DFT results

Task: estimate the r2SCAN+U result for Mg2CrSbO6 (space group P21/m).
Answer: effective density of valence states at 300 K 1.5e+20 per cm³, distance to the next valence band of its spin 0.15 eV and distance to the valence top of the other spin 1.21 eV